First-principles data

Compound  Case  Theory  Remark  Result
low-cristobalite SiO2(101) with 4.9 single silanol groups per square nanometre  reaction O-MoCl4* + SiH4 → O-MoHCl3* + SiH3Cl (ligand swap with a co-reactant; following O-H* + MoCl5 → O-MoCl4* + HCl; the grafted Mo is bonded to one O of the surface), 1.63 nm² surface cell  transition-state theory on rev-vdW-DF2//r2SCAN+rVV10  not checked against measurements  log10 of the reaction rate per free site in s⁻¹ from the gas at 1 Torr and 100 °C -5.5; log10 of the reaction rate per free site in s⁻¹ from the gas at 1 Torr and 200 °C -3.9; log10 of the reaction rate per free site in s⁻¹ from the gas at 1 Torr and 300 °C -2.8; log10 of the reaction rate per free site in s⁻¹ from the gas at 1 Torr and 400 °C -2.0
(111) surface of silicon with every outermost atom terminated by a single hydrogen atom  etch step (*Si)2Si(OH)2 + H2O(g) → (*Si)Si(OH)3 + *SiH (H2O breaking the Si-Si back bond; once the site has reacted with 1 H2O), 1.15 nm² surface cell  transition-state theory on rev-vdW-DF2//r2SCAN+rVV10  r2SCAN+rVV10 missed its lab check on barriers  log10 of the reaction rate per free site in s⁻¹ from the gas phase at 1 Torr and 25 °C -13.7; log10 of the reaction rate per free site in s⁻¹ from the gas phase at 1 Torr and 250 °C -7.3; log10 of the reaction rate per free site in s⁻¹ from the gas phase at 1 Torr and 600 °C -3.8; log10 of the rate constant in s⁻¹ for reaction from the adsorbed state at 25 °C -10.2; log10 of the rate constant in s⁻¹ for reaction from the adsorbed state at 250 °C -1.0; log10 of the rate constant in s⁻¹ for reaction from the adsorbed state at 600 °C 3.8
Si0.5Ge0.5(100) 2×1 with a single H bonded to each dimer atom  etch step (*Ge)2(*SiH)GeH + HCl(g) → (*Ge)2(*SiH)GeCl + H2(g) (HCl replacing H), 1.22 nm² surface cell  transition-state theory on ωB97M-V//r2SCAN+rVV10  r2SCAN+rVV10 missed its lab check on barriers; one random arrangement of the alloy  log10 of the reaction rate per free site (s⁻¹) from the gas at 1 Torr and 25 °C -14.8; log10 of the reaction rate per free site (s⁻¹) from the gas at 1 Torr and 250 °C -6.9; log10 of the reaction rate per free site (s⁻¹) from the gas at 1 Torr and 600 °C -2.6; log10 of the rate constant (s⁻¹) from the adsorbed state at 25 °C -8.8; log10 of the rate constant (s⁻¹) from the adsorbed state at 250 °C 0.3
NH2/NH-terminated β-Si3N4(0001) (6.0 and 6.0 nm⁻², respectively)  etch step (*N)2(*NH)Si(NH2) + HF(g) → (*N)2(*NH)SiF + NH3(g) (HF replacing NH2), 1.50 nm² surface cell  transition-state theory on ωB97M-V//r2SCAN+rVV10  r2SCAN+rVV10 missed its lab check on barriers  log10 of the reaction rate per free site (s⁻¹) from the gas at 1 Torr and 250 °C -1.1; log10 of the reaction rate per free site (s⁻¹) from the gas at 1 Torr and 600 °C 0.3; log10 of the rate constant (s⁻¹) from the adsorbed state at 25 °C -4.4; log10 of the rate constant (s⁻¹) from the adsorbed state at 250 °C 2.8; log10 of the rate constant (s⁻¹) from the adsorbed state at 600 °C 6.7
H-terminated Ge(110) except at the reaction site  reaction SbH3(g) → SbH2* + H* (dissociative adsorption) at two bonded surface atoms (bare Ge and bare Ge), 1.36 nm² surface cell  transition-state theory on HSE06-D3(BJ)//r2SCAN+rVV10 with a ωB97M-V cluster correction  r2SCAN+rVV10 missed its lab check on barriers  log10 of the reaction rate per free site in s⁻¹ from the gas at 1 Torr and 300 °C 1.1; log10 of the reaction rate per free site in s⁻¹ from the gas at 1 Torr and 400 °C 1.3; log10 of the reaction rate per free site in s⁻¹ from the gas at 1 Torr and 500 °C 1.4; log10 of the rate constant in s⁻¹ from the adsorbed state at 300 °C 5.3; log10 of the rate constant in s⁻¹ from the adsorbed state at 400 °C 6.4; log10 of the rate constant in s⁻¹ from the adsorbed state at 500 °C 7.2